DFT results

Ni4In3Sn3 intermetallic (P2/c) by DFT (r2SCAN) -> a-axis lattice constant 5.271 Å, lattice parameter b 8.866 Å, c-axis lattice parameter 7.674 Å, ρ_calc 8.662 g/cm³, average nearest-neighbour interatomic distance 2.622 Å, cell angle beta (conventional cell) 90.20 degrees
ScPtAuCu intermetallic (Pmmm), (001) plane strained biaxially by +2.25% by DFT (r2SCAN) (remark: doubtful) -> a-axis lattice constant 3.985 Å, c-axis lattice parameter 4.016 Å
GaAl3N2P2 (P3m1), -0.75% biaxial strain in the (11-20) plane by DFT (r2SCAN) -> a-axis lattice constant 3.486 Å, c-axis lattice parameter 11.45 Å, ρ_calc 3.294 g/cm³, average nearest-neighbour interatomic distance 2.054 Å, distance from aluminum to the closest atom in its first coordination shell 1.887 Å, largest Al–ligand distance in the first coordination shell 2.336 Å
Al2InTlPo4 (I422) by hybrid DFT (HSE06) -> a-axis lattice constant 8.758 Å, c-axis lattice parameter 6.947 Å, ρ_calc 7.537 g/cm³, average nearest-neighbour interatomic distance 2.924 Å
scandium rhodium cobalt germanide ScRh3Co3Ge4 (P-6m2) by DFT-PBE -> a-axis lattice constant 7.112 Å, c-axis lattice parameter 3.594 Å
C6H4S4 (P21/c), at 3 GPa by r2SCAN+D3(BJ) -> a-axis lattice constant 13.09 Å, lattice parameter b 3.645 Å, c-axis lattice parameter 17.29 Å, ρ_calc 2.064 g/cm³, average nearest-neighbour interatomic distance 1.303 Å, distance from carbon to the closest atom in its first coordination shell 1.077 Å
potassium lead hafnium selenide K2PbHfSe4 (P2/m) by DFT-PBEsol -> a-axis lattice constant 7.392 Å, lattice parameter b 4.062 Å, c-axis lattice parameter 7.800 Å, ρ_calc 5.768 g/cm³, average nearest-neighbour interatomic distance 2.868 Å, cell angle beta (conventional cell) 106.6 degrees
Ba3CaHf2O8 (P-3m1) by hybrid DFT (HSE06) -> a-axis lattice constant 6.145 Å, c-axis lattice parameter 7.690 Å, ρ_calc 6.187 g/cm³, average nearest-neighbour interatomic distance 2.093 Å